reaction Ru(C6H6)(chd)* → Ru(cyclo[CCHCHCHCHCH])(chd)* + H* on Ru(0001) precovered with 2.5 CN per nm², 1.59 nm² cell, chd: 1,3-cyclohexadiene by rev-vdW-DF2 -> C–H distance in the transition state, breaking bond 1.57 Å, transition-state imaginary-mode wavenumber with immobile slab atoms, sign dropped 854 cm⁻¹, q<sub>Bader</sub>(ads) at the TS 0.04 e, E<sub>ZPE</sub>(TS) − E<sub>ZPE</sub>(IS) -0.14 eV
bond scission of adsorbed CHCHCHCCCHO that gives CCHCHCCCHO* and H* on rhodium (211) by rev-vdW-DF2 -> C–H distance in the transition state, breaking bond 1.55 Å, transition-state imaginary-mode wavenumber with immobile slab atoms, sign dropped 745 cm⁻¹, q<sub>Bader</sub>(ads) at the TS -0.97 e, E<sub>ZPE</sub>(TS) − E<sub>ZPE</sub>(IS) -0.14 eV